Calculated properties

Within r2SCAN, lanthanum yttrium sulfide [P21/m, no. 11] is found to have a volume of 24 Å³ per atom.